Simulation summary

LaHgHfP₃ in #11
functional: HSE06
formation enthalpy: -0.94 eV per atom

Sn₂Te₃ in #164
functional: RPA@r2SCAN
remark: doubtful: it includes the strain energy of another functional's geometry
formation enthalpy: -0.18 eV per atom